- c-silicon, aluminum–gallium defect pair (Al_{Si}–Ga_{Si}), charge -1, spin 1/2, about C3v symmetry, nucleus: Si with 3 Si at 2.34 to 2.36 Å and 1 Ga at 2.37 Å, 2.37 Å from the atom with the most spin, mean of 3 alike: hybrid DFT (HSE06) (remark: the isotropic part lacks core polarization) ²⁹Si A-tensor principal component of least magnitude -0.88 MHz, ²⁹Si principal hyperfine coupling constant (intermediate in magnitude) -1.77 MHz, ²⁹Si principal hyperfine coupling constant of largest magnitude -10.1 MHz